Calculated properties

r2SCAN with HSE06 band edges predicts that sulfur incorporated on the nitrogen sublattice (S(N)) in SrWON₂ in P1 (1a position with (x, y, z) = (0.26, 0.71, 0.74)) (remark: further charges may be stable) has a zero-phonon line energy E_ZPL for capture of a hole by the defect with charge -1 of 1.14 eV, a reorganisation energy λ for hole capture by a centre of charge -1 of 0.20 eV, a ⟨ħω⟩ (h⁺ capture, initial q = -1) of 58 meV, a lower-bound estimate of the Huang–Rhys parameter S for hole trapping in charge state -1 of 3.5, a classical barrier for nonradiative hole capture in charge state -1 of 1.09 eV and an Eem (radiative h⁺ capture, initial charge -1) of 0.94 eV.
r2SCAN+rVV10 with HSE06 band edges predicts that Te on Zn's site in wurtzite ZnTe in P63mc has a zero-phonon line energy E_ZPL for capture of a hole by the defect with charge -1 of 1.45 eV, a reorganisation energy λ for hole capture by a centre of charge -1 of 0.71 eV, a ⟨ħω⟩ (h⁺ capture, initial q = -1) of 9 meV, a lower-bound estimate of the Huang–Rhys parameter S for hole trapping in charge state -1 of 76.2, a classical barrier for nonradiative hole capture in charge state -1 of 0.20 eV and an Eem (radiative h⁺ capture, initial charge -1) of 0.75 eV.